Calculations on triclinic Pd2TeSeS2 (space group P1, no. 1) (P1 ordering, 67% unlike pairs) with PET-MAD-S 1.6 (machine-learned potential) (remark: doubtful: it relaxed to a cell whose proportions differ from the given one's by over 8%) yield a ΔE vs. P21 order of -1.768 meV atom⁻¹.